{"compound": "a-SiO₂ (4.1 OH/nm²)", "system": "reaction O-[C10H23Si]* + Hf(NMe2)4 → O-Hf(NMe2)3* + [C10H23Si]NMe2 (Hf(NMe2)4 = tetrakis(dimethylamido)hafnium) at a full inhibitor layer of (dimethylamino)dimethyl(octyl)silane (bound by SiMe2(nOct)(NMe2) + H* → SiC10H23* + C2H7N; 2.8 per nm²), supercell area 1.45 nm², p_gas = 10 Pa", "method": "transition-state theory on HSE06-D3(BJ)//r²SCAN+rVV10", "remark": "not checked against measurements; one patch of a glass that a learned potential made; the slab has a lower form; with estimated vibrations", "log10 of the net rate per site in s⁻¹, ignoring competing reactions (150 °C)": -31.9, "log10 of the net rate per site in s⁻¹, ignoring competing reactions (250 °C)": -26.8, "log10 of the net rate per site in s⁻¹, ignoring competing reactions (350 °C)": -23.4}